Computed values

compound, space group, case, functional, remark, result, experimental value
Al2InGa3P6, Cm, -, PBE, doubtful: it includes the strain energy of another functional's geometry, formation energy from the elements -0.31 eV atom⁻¹, -
A15 AlMo₃, -, "neutral H in an interstitial position (Hᵢ), supercell of 32 atoms, under molybdenum-rich conditions", PET-OMAD-S (machine-learned potential), -, formation enthalpy 0.43 eV, -
Ga₂NP, #160, "neutral vacancy on the Ga sublattice (V_Ga) (next to 3 N and 1 P), relative to the pure elements, supercell of 28 atoms", PBEsol, -, formation enthalpy 2.94 eV, -
HgMgTe₃Zn(100) slab, #44, 8.9 Å slab, PET-OMAD-S (machine-learned potential), -, surface energy γ 0.25 J/m2, -
L12 In₃Sc(111) slab, -, 5.1 Å slab, PBEsol, -, vacuum work function 3.84 eV, -
CNNaO, #160, -, HSE06@PBE, -, calculated lowest direct band-gap energy E_dir 6.223 eV, -
B₂Mn, #191, -, revPBE, not the ground state, magnetic moment per atom 0.65 Bohr magnetons per atom, "saturation moment per atom 0.0833 μB (AlB2 type, bulk magnetic measurements)"
AlSb, -, "(110)-oriented slab, ≈9-Å-thick layer", RPBE, -, ionization energy 4.60 eV, -
As₂Ga₃Sb(100) slab, #44, 6.2 Å slab, PBE, doubtful: it includes the strain energy of another functional's geometry, surface energy γ 0.55 J/m2, -
BaF₄Sn, #129, "two-dimensional crystal, 1-layer-thick film", PBEsol+D3(BJ), -, EA 1.08 eV, -
PbCl2-type ThS2, Pnma, "(001) surface, 4.3 Å film", LDA, -, ionization energy 7.01 eV, -
Co₃Pd, #44, -, SevenNet-l3i5 (machine-learned potential), -, Hill-averaged shear modulus G_H 58.87 GPa; Young's modulus (Voigt–Reuss–Hill average) 159.0 GPa; Poisson's ratio from the Hill-averaged bulk and shear moduli 0.350; longitudinal sound velocity v_l (polycrystalline) 5.169 km/s; polycrystalline transverse sound velocity 2.482 km/s; elastic-constant Debye temperature T_D 359.9 K, -